When CaZnSO [Pmm2] is calculated with optB88-vdW+U (remark: doubtful: it includes the strain energy of another functional's geometry), the ΔE_mix vs. Pmmn CaZnO2 and Pmmn CaZnS2 is 210.3 meV atom⁻¹.